First-principles data

crystal; symmetry; theory; result
Ba2Au6ZnSn; No. 12; DFT-r2SCAN; elastic tensor component C46 -7.1 GPa
LaZrZn2; No. 123; DFT-r2SCAN; "average QTAIM atomic volume of La 24.9 Å³; average QTAIM atomic volume of Zr 17.5 Å³; average QTAIM atomic volume of Zn 22.6 Å³"
CsRuF5; No. 15; DFT-r2SCAN; "E_hull 40 meV atom⁻¹; atomisation energy per atom 3.99 eV atom⁻¹; mass density 4.30 g/cc"
InSnTe2; No. 166; r2SCAN+rVV10; "real part of the dielectric constant at a wavelength of 633 nm 13; imaginary part of the dielectric function at 633 nm 47"
BaAu2In5; No. 12; DFT-r2SCAN; N(E_F) including spin-orbit coupling 0.33 per eV per atom
PtAsO4; No. 109; DFT-r2SCAN; "O 2p orbital occupancy per atom 4.8; occupied O 2p band center relative to the Fermi level -5.54 eV"
Ba5O4(OH)2; P-3m1; r2SCAN+rVV10; "E_hull 46 meV atom⁻¹; atomisation energy per atom 4.99 eV atom⁻¹; mass density 5.31 g/cc"
CaLa3Ga2; Pmc21; DFT-r2SCAN; "La 5d orbital occupancy per atom 2.3; occupied La 5d band center relative to the Fermi level -1.48 eV; La 4f orbital occupancy per atom 0.1; occupied La 4f band center relative to the Fermi level -0.92 eV; Ga 4s orbital occupancy per atom 1.2; occupied Ga 4s band center relative to the Fermi level -5.83 eV"
Hf8C4ON3; No. 166; DFT-r2SCAN; "hyperbolic spectral bandwidth Δ(ħω) 0.00 eV; mean ε2 over 800–2500 nm (interband only, no Drude term) 21"
Hf2RhPt5; No. 55; DFT-r2SCAN; "Hf 5d orbital occupancy per atom 2.9; occupied Hf 5d band center relative to the Fermi level -3.77 eV; Rh 4d orbital occupancy per atom 8.3; occupied Rh 4d band center relative to the Fermi level -2.57 eV; Pt 5d orbital occupancy per atom 8.9; occupied Pt 5d band center relative to the Fermi level -3.74 eV"
U2ReSi3; P63/mmc; DFT-r2SCAN; "mean net atomic charge of U from Bader analysis 0.96 e; mean net atomic charge of Re from Bader analysis -0.80 e; mean net atomic charge of Si from Bader analysis -0.38 e"
Co4Pt3; No. 139; DFT-r2SCAN; "real part of the dielectric constant at a wavelength of 633 nm -17; imaginary part of the dielectric function at 633 nm 26"